Simulation summary

With r2SCAN, we obtain for Tl3AgF6 (C2/m, monoclinic) an energy above hull (E_hull) of 0.0 meV/atom, a crystal binding energy relative to isolated atoms of 3.28 eV atom⁻¹, a crystallographic density D_x of 7.78 g/cm3 and an energy of formation including the spin-orbit interaction of -1.788 eV atom⁻¹.
Calculations on C9H14CdN3NaO10 (P-1) with r2SCAN+rVV10 yield a volume per atom of 9.1 Å^3/atom.
With r2SCAN, we obtain for SrPd3AgAu (P-6m2, hexagonal) a colour parameter L* of 80, a color coordinate a* of 0.00, a colour coordinate b* of 3 and a metric chroma C*_ab of 3.
With r2SCAN, we obtain for Ta3Rh4Pd (Pmma, orthorhombic) a d_NN(Ta–Rh) of 2.69 angstrom and a d_NN(Rh–Pd) of 2.72 angstrom.